Calculated properties

Formula	Symmetry	System	Theory	Result
tetragonal CaSnBi₂	I4̄2d	temperature: 300, bands: hse06	Boltzmann transport with scattering in proportion to the density of states (r2SCAN's bands fitted to HSE06's, with spin-orbit coupling)	Seebeck coefficient without doping at 300 K, with scattering in proportion to the density of states 60 μV/K
orthorhombic Y₂BiO₂	Cmce	temperature: 300, bands: hse06	Boltzmann transport with scattering in proportion to the density of states (r2SCAN's bands fitted to HSE06's, with spin-orbit coupling)	Seebeck coefficient without doping at 300 K, with scattering in proportion to the density of states 19 μV/K
Sn3Ge	Pmc21	temperature: 300, bands: hse06	Boltzmann transport with scattering in proportion to the density of states (r2SCAN's bands fitted to HSE06's, with spin-orbit coupling)	Seebeck coefficient without doping at 300 K, with scattering in proportion to the density of states -62 μV/K
hexagonal GeTe	P6₃mc	-	Boltzmann transport with scattering in proportion to the density of states (r2SCAN's bands fitted to HSE06's, with spin-orbit coupling)	Seebeck coefficient without doping at 300 K, with scattering in proportion to the density of states 49 μV/K; Seebeck coefficient with 10²⁰ electrons per cm³ at 300 K, with scattering in proportion to the density of states -33 μV/K; Seebeck coefficient with 10²⁰ holes per cm³ at 300 K, with scattering in proportion to the density of states 7 μV/K
orthorhombic La₂BiO₂	Cmce	temperature: 300, bands: hse06	Boltzmann transport with scattering in proportion to the density of states (r2SCAN's bands fitted to HSE06's, with spin-orbit coupling)	Seebeck coefficient without doping at 300 K, with scattering in proportion to the density of states 321 μV/K